Simulation summary

r2SCAN+rVV10 run on single-layer SnS-type Sn2SeTe with upper Sn/Se and lower Sn/Te atoms, uniform polarization reversal at fixed lattice, at the transition state (remark: not checked against measurements) finished: d_min(Sn–Se) for Sn with CN = 5 = 2.68 angstrom, longest Sn-Se distance for 5-coordinate Sn = 3.44 angstrom, d_min(Sn–Te) for Sn with CN = 5 = 2.89 angstrom, longest Sn-Te distance for 5-coordinate Sn = 3.25 angstrom